First-principles data

formula & space group & case & functional & remark & equilibrium activation energy Q for diffusion via Hf vacancies in the Hf-rich limit, measured from its lowest-energy site [eV] & Q (V_Hf mechanism, equilibrium, N-rich, from the most stable site) [eV] \\
\hline
HfN & Fm$\bar{3}$m, cubic & Na in solid solution, rich limits from the elemental reference phases or the onset of spontaneous vacancy formation, neglecting secondary compound phases & PBEsol on r²SCAN geometries & the same calculation in r2SCAN missed its lab check & 6.17 & 4.27 \\